{"compound": "bare tetragonal SrTiO3(001), SrO-ended", "system": "ordered monolayer of the carboxylic acid C7H6O2 (R-COOH → RCOO* + H*, R = phenyl, H* on a surface anion), 3.3 molecules per nm², 1 per cell", "method": "rev-vdW-DF2", "average number of bonds formed with the substrate [per molecule]": 4, "mean d(O_mol–Sr_surf) [angstrom]": 2.69}